Computed values

HSE06 predicts that potassium sulfide (K2S) (space group Fm-3m) has a theoretical electronic band gap of 3.31 eV.
r²SCAN gives LaCoSi2 (space group Cmcm) a V/N of 17.9 Å³/atom.
PBEsol predicts that Na3W2Mo2O13 (space group I4/mmm) has a density of 5.48 g/cc.
r2SCAN+rVV10 gives Rb2AgCoCl6 (space group Fm-3m) an E_f of -1.47 eV/atom.
r2SCAN+rVV10 gives ZrSbSe2 (space group P-3m1) a density of 5.57 g/cc, an E_hull (compound itself excluded from the hull) of 33 meV per atom, an energy of cohesion of 4.69 eV/atom and a N(EF) of 0.19 per eV per atom.
r²SCAN predicts that Ca2Bi5 (space group P4/mbm) has a magnetization M of 0.00 μ_B/atom.
r²SCAN gives Ba2IrPt2B2 (space group C2/m) a G of 57 GPa and an E of 148 GPa.
r2SCAN+U gives LuFeF6 (space group Fm-3m) (remark: the magnetic order is undecided) a magnetization M of 0.00 μ_B/atom.